| compound | symmetry | system | theory | isotropic ¹⁷O hyperfine coupling a [MHz] | axial ¹⁷O hyperfine coupling b (A∥ = a + 2b) [MHz] | quadrupole coupling eQVzz/h of ¹⁷O [MHz] | net spin on the atom (in its Voronoi cell) [electrons] |
|---|---|---|---|---|---|---|---|
| α-quartz SiO2 | P3221 | Cr on Si's site, charge 0, spin 1, about C2 symmetry, nucleus: O with 1 Si at 1.62 Å and 1 Cr at 1.74 Å, 1.74 Å from the atom with the most spin, mean of 2 alike, the lower in isotropic coupling's size of 2 such | DD-PBE0 on HSE06 geometries | 1.84 | 3.47 | -4.66 | 0.036 |